Simulation summary

Within a collision-limit estimate on r²SCAN-D4//PBE0-D3(BJ), the gas-phase reaction TaCl2(OH)3 → TaCl2(OH)2 + OH (remark: not checked against measurements) is found to have a log10 of an upper bound on the high-pressure rate constant in s⁻¹ (200 °C) of -31.9, a log10 of an upper bound on the high-pressure rate constant in s⁻¹ (300 °C) of -23.2 and a log10 of an upper bound on the high-pressure rate constant in s⁻¹ (400 °C) of -17.1.

The ligand transfer O* + SF4 → O-SF3* + F*, which hands F to a top In atom (originally bonded to 5 O) on (111)-oriented bixbyite In2O3 with a clean surface (cell area 1.78 nm²) was studied in ωB97M-V//r²SCAN+rVV10 (remark: not checked against measurements; a lower path may exist; other bonds change too; the ligand ends on another atom), where its reverse barrier equals 1.98 eV.

One Ar atom in amorphous TiO2 (at one cell's bottleneck, centred 1.37 Å from the nearest atom of the undisturbed glass, closest contact Ar to O 2.49 Å) was studied in r²SCAN+rVV10 (remark: not checked against measurements; a learned potential made the glass; bonds of the glass change; what the saddle joins is unconfirmed; the barrier is only a lower bound for its path; a lower path may be missing; the top is approximate, as no saddle converged), where its barrier to permeation (highest point of the easiest path through the glass, relative to the free gas) equals 4.00 eV, its barrier to diffusion (highest point of the easiest path through the glass, relative to the lowest site) equals 2.83 eV and its zero-point correction to the barrier to permeation equals 0.03 eV.

interstitial hydrogen in amorphous indium gallium zinc oxide (In:Ga:Zn = 2:1:2) (charge: -1, H–Zn bond: 1.64 Å, H–In bond: 2.05 Å, nearest O to H: 2.51 Å) was studied in r²SCAN (remark: a learned potential made the glass; this method's wavenumbers just missed their lab check), where its highest harmonic wavenumber of H equals 1518 cm-1 and its Bader charge of H equals -0.44 e.

The etch step *IrO + *O → IrO2(g) (the Ir is an adatom, and takes O from the terrace) on Ir(111) whose terrace holds 1.0 O atoms per nm² (cell area 1.02 nm²) was studied in rev-vdW-DF2//r²SCAN+rVV10 (remark: not checked against measurements), where its reaction energy (to the adsorbed products, before desorption) equals 0.49 eV.

Within r²SCAN, an O atom (neighbours Zn at 1.90 Å (which has 4 O), Zn at 1.91 Å (3 O), In at 2.03 Å (6 O); 2.78 Å from the defect) at interstitial H (charge -1; as H on metal; nearest metals Zn at 1.7 Å, In at 1.9 Å, In at 3.4 Å, Zn at 3.5 Å and Ga at 3.5 Å) in underdense amorphous InGaZnO4 of density 4.75 g/cm³ (remark: such values missed their lab check; a learned potential made the glass; usually not the lowest form at this charge; includes a lasting rearrangement of the glass) is found to have a quadrupole coupling C_Q of ¹⁷O of 4.93 MHz and a field-gradient asymmetry η of 0.05.

Within r²SCAN ΔSCF on r²SCAN+rVV10 geometries, an N atom (bonded to H and 2 Si, and to Si of the surface) of intact adsorbed SiMe3(NHSiMe3) on dried a-SiO2 with strained, exposed Si atoms and 1.4 free OH groups per nm² (areal coverage of 0.69 per square nanometer) (remark: its lab check passed, but had no case like this; one small patch, and a learned potential made the glass; the surface is metastable, as it has a lower form) is found to have a core-level N 1s binding energy (from the vacuum level of the adsorbate-free surface, calibrated to one measured line) of 405.33 eV.

The reaction GaCH3(g) + H* → GaH(CH3)* (insertion in a surface bond) at a surface Si atom on H/Si(110) (simulation cell of area 1.25 nm²) was studied in transition-state theory on HSE06-D3(BJ)//r²SCAN+rVV10 with a ωB97M-V cluster correction (remark: not checked against measurements), where its log10 of the rate of crossing the barrier in s⁻¹ (from the gas at 1 Torr, per free site, 400 °C) equals -1.5, its log10 of the rate of crossing the barrier in s⁻¹ (from the gas at 1 Torr, per free site, 600 °C) equals -0.6, its log10 of the rate of crossing the barrier in s⁻¹ (from the gas at 1 Torr, per free site, 800 °C) equals 0.0, its log10 of the rate of crossing the barrier in s⁻¹ (from the gas at 1 Torr, per free site, 1000 °C) equals 0.4, its log10 of the rate constant of crossing the barrier in s⁻¹ (from the adsorbed state, 400 °C) equals 5.9 and its log10 of the rate constant of crossing the barrier in s⁻¹ (from the adsorbed state, 600 °C) equals 7.2.

Mo (space group Im-3m, No. 229) (under uniaxial strain perpendicular to (111), in-plane lattice parameters fixed) was studied in RPBE, where its true tensile stress (at 1.2% tensile strain) equals 4.28 GPa, its true tensile stress (at 3% tensile strain) equals 10.0 GPa, its true tensile stress (at 6% tensile strain) equals 17.9 GPa, its true tensile stress (at 9% tensile strain) equals 24.0 GPa and its true tensile stress (at 12% tensile strain) equals 28.7 GPa.

Within HSE06, V_O near the a-HfO2/a-In2O3 interface (0.6 Å into the amorphous In2O3 from interface 1, total charge 0, reaction: the O vacancy + H2 → 2 H on its cations) (remark: one path at one site in one model; not checked against measurements) is found to have an energy of the initial state relative to the neutral site alone and H2 in the gas of 0.68 eV, an energy of the transition state relative to the neutral site alone and H2 in the gas of 1.87 eV and an energy of the final state relative to the neutral site alone and H2 in the gas of 0.76 eV.

the gas-phase diatomic YS dissociating to Y + S was studied in PBE0-D3(BJ)//ωB97X-D3(BJ) (remark: not checked against measurements; an atom's spin-orbit lowering may be too small), where its bond dissociation energy at 0 K equals 5.48 eV.

the reactant complex of the gas-phase abstraction Ni(dmap)2 + OH → Ni(CH3N(CH3)CHCH(CH3)O)(dmap) + H2O (doublet; dmap: 1-dimethylamino-2-propoxide) was studied in ωB97X-D3(BJ), where its entropy at 298 K and 1 bar relative to the separated reactants equals -147.9 J/(mol K), its Ni-O distance (additional bond between the two reactants) equals 1.95 Å, its Ni-O Mayer bond order (additional bond between the two reactants) equals 0.78, its total Hirshfeld charge on the first reactant's atoms equals 0.31 e and its net spin population on the first reactant's atoms equals 0.76.